tetragonal Ga2IrTi5 (100) [I4/mmm], 6.8 Å film
functional: MS1
density of states within about 0.2 eV of the Fermi level: 1.278 states/eV per atom

tetragonal Au2Ti (101) [I4/mmm], 15.8 Å film
functional: HISS
density of states within about 0.2 eV of the Fermi level: 0.258 states/eV per atom
spin polarisation near the Fermi level: 5.71 %
largest spin moment on one atom: 1.219 μB

orthorhombic BiZr2Sc [Cmcm]
functional: r2SCAN+SOC
density of states within about 0.2 eV of the Fermi level: 0.904 states/eV per atom

hexagonal AlTaTiN (11-20) [P-6m2], 6.0 Å film
functional: HSE12s+SOC
density of states within about 0.2 eV of the Fermi level: 0.433 states/eV per atom

monoclinic Al4CuCo3 (110) [P2/m], 4.6 Å film
functional: r2SCAN+rVV10
density of states within about 0.2 eV of the Fermi level: 0.447 states/eV per atom
spin polarisation near the Fermi level: -19.88 %
largest spin moment on one atom: 0.973 μB

CrRh3 [Pm-3m], (311) surface, 5.6 Å film
functional: PBEsol
density of states within about 0.2 eV of the Fermi level: 1.367 states/eV per atom
spin polarisation near the Fermi level: 31.41 %
largest spin moment on one atom: 2.703 μB

orthorhombic Al5Cu2CoRh2 (010) [Amm2], 8.3 Å film
functional: PBEsol
density of states within about 0.2 eV of the Fermi level: 0.423 states/eV per atom
spin polarisation near the Fermi level: -1.20 %
largest spin moment on one atom: 0.296 μB

tetragonal Au8Ni (001) [I4/mmm], 4.0 Å film
functional: PBEsol
remark: doubtful
density of states within about 0.2 eV of the Fermi level: 0.588 states/eV per atom

trigonal AlWN2 [P3m1]
functional: PBEsol
density of states within about 0.2 eV of the Fermi level: 0.234 states/eV per atom
shear modulus (Hill average): 98.23 GPa
Young's modulus (Hill average): 260.9 GPa
elastic constant C11: 366.0 GPa
elastic constant C12: 186.4 GPa
elastic constant C13: 163.7 GPa

monoclinic MoV5 (100) [C2/m], 11.0 Å film
functional: r2SCAN+rVV10
density of states within about 0.2 eV of the Fermi level: 1.385 states/eV per atom

orthorhombic ordered PtGe0.5Sn0.5 (001) [Pmmn], 13.7 Å film
functional: PBEsol
density of states within about 0.2 eV of the Fermi level: 0.376 states/eV per atom

tetragonal CuRbCl3 (100) [I4/mcm], 3.5 Å film
functional: BEEF-vdW
remark: doubtful: the k-mesh, or the interpolation on it, may be too coarse
density of states within about 0.2 eV of the Fermi level: 0.015 states/eV per atom

Cu3Pd3Cr, slab model of the (0001) surface, about 11 Å thick (on the ordered crystal's own axes), with Mn for the outermost Cr
functional: PBEsol
density of states within about 0.2 eV of the Fermi level: 0.687 states/eV per atom
spin polarisation near the Fermi level: 39.86 %
largest spin moment on one atom: 3.979 μB

monoclinic Sn2Pd4Ca3 (010) [C2/m], 4.5 Å film
functional: PBEsol
remark: doubtful
density of states within about 0.2 eV of the Fermi level: 0.425 states/eV per atom

rhombohedral Sc2AsTe (11-20) [R-3m], 13.8 Å film
functional: r2SCAN+rVV10
density of states within about 0.2 eV of the Fermi level: 0.514 states/eV per atom

Au3Mn, slab model of the (0001) surface, about 9 Å thick
functional: HSE06
remark: not the ground state; doubtful
density of states within about 0.2 eV of the Fermi level: 0.373 states/eV per atom
spin polarisation near the Fermi level: 5.20 %

orthorhombic Sc3SeS2 [Immm]
functional: LDA
density of states within about 0.2 eV of the Fermi level: 0.552 states/eV per atom

tetragonal NbTa2ZrN4 [P4mm]
functional: r2SCAN
density of states within about 0.2 eV of the Fermi level: 0.403 states/eV per atom

orthorhombic In4Co2Sc5 (100) [Pbam], 3.7 Å film
functional: LDA
density of states within about 0.2 eV of the Fermi level: 1.247 states/eV per atom
largest spin moment on one atom: 0.000 μB

rhombohedral Co2Fe2Mn3 (11-20) [R3m], 4.8 Å film
functional: r2SCAN
density of states within about 0.2 eV of the Fermi level: 0.814 states/eV per atom
spin polarisation near the Fermi level: -32.57 %
largest spin moment on one atom: 3.822 μB

rhombohedral InAuPd2Sc4 (11-20) [R-3m], 11.8 Å film
functional: SCAN+rVV10
density of states within about 0.2 eV of the Fermi level: 0.656 states/eV per atom

orthorhombic CoTeBr [Pmmn], 2D slab, 1 layer
functional: r2SCAN+rVV10
density of states within about 0.2 eV of the Fermi level: 0.279 states/eV per atom
spin polarisation near the Fermi level: 19.69 %
largest spin moment on one atom: 0.317 μB

Rh3Sn [Pm-3m], (111) surface, 11.3 Å film
functional: rev-vdW-DF2
density of states within about 0.2 eV of the Fermi level: 1.132 states/eV per atom

UIrSn [P-62m]
functional: PBEsol+SOC
density of states within about 0.2 eV of the Fermi level: 1.674 states/eV per atom
largest spin moment on one atom: 1.667 μB
largest orbital moment on one atom, in size: 2.010 μB